Calculated properties

r2SCAN meta-GGA gives Hf3SiO8 (I-42m) a highest polar LO phonon frequency of 929 cm^-1.
r2SCAN meta-GGA gives La₂ScAlS₆ (No. 14) a highest polar LO phonon frequency of 410 cm^-1.
r2SCAN meta-GGA predicts that Gd2S3-type Y₂O₃ (No. 62) has a highest polar LO phonon frequency of 637 cm^-1.
r2SCAN+U and r2SCAN+U+rVV10 predicts that C₄H₁₄N₂O₁₀Te₂V₂ (No. 2) has a highest polar LO phonon frequency of 3372 cm^-1.
r2SCAN+U and HSE06 predicts that Ca2NiIrO6 (P21/c) has a highest polar LO phonon frequency of 735 cm^-1.
r2SCAN meta-GGA predicts that Pb₄Zr₃TiO₁₂ (No. 1) has a highest polar LO phonon frequency of 800 cm^-1.
r2SCAN meta-GGA gives Ba2LuNbO6 (Fm-3m) (remark: has imaginary modes) a highest polar LO phonon frequency of 698 cm^-1.
r2SCAN meta-GGA predicts that Sc₂Se₂S (No. 12) has a highest polar LO phonon frequency of 432 cm^-1.
r2SCAN meta-GGA gives TaFeRuAl (No. 216) a highest polar LO phonon frequency of 361 cm^-1.
r2SCAN and r2SCAN+rVV10 gives LaAgTe2 (P21/c) a highest polar LO phonon frequency of 161 cm^-1.
r2SCAN meta-GGA predicts that NaNbO₂F₂ (No. 14) has a highest polar LO phonon frequency of 933 cm^-1.
r2SCAN meta-GGA gives MgCdZn₂S₄ (No. 121) a highest polar LO phonon frequency of 401 cm^-1.